DFT results

OH-terminated m-HfO₂(1̄11) (terminal OH: 2.3 nm⁻², bridging OH: 2.3 nm⁻²), surface Hf atom (bonded to 6 O, and to O of the adsorbate; 1.6 Å below the adsorbate-free surface's top heavy atom; one of 2 alike) beside intact adsorbed SiPh(OMe)3, areal coverage of 0.76 per square nanometer by r²SCAN+rVV10 -> Hf-O bond length (min) 2.05 Å, largest bond length d(Hf–O) 2.36 Å, surface–adsorbate Hf–O bond length 2.18 Å